Computed values

Q: What does r2SCAN+rVV10 give for a free-standing (101) film of 8 cation layers cut from polar orthorhombic (Pca21) HfO2 (polar axis c, with 3 HF taken up on each face per 36 Å² cell) (remark: not checked against measurements; it may have no barrier to the lower form; only metastable)?
A: The average bond length of 2-fold coordinated F at the negative polar surface is 2.12 angstrom and the mean Bader charge q_B of fluorine with 2 cation neighbours at the negatively polarised face is -0.77 e.

Q: What does r2SCAN+rVV10 give for a freestanding (110)-oriented ZrO2 thin film 8 cation layers thick, cut from the ferroelectric orthorhombic Pca2_1 phase (P ∥ c, 3 × (O → 2 F) per face, 37 Å² cell) (remark: not checked against measurements; it may have no barrier to the lower form; only metastable)?
A: The mean F–cation bond distance, F with 2 cation neighbors, film interior is 2.18 angstrom and the mean Bader atomic charge of F with cation coordination number 2 inside the film is -0.81 e.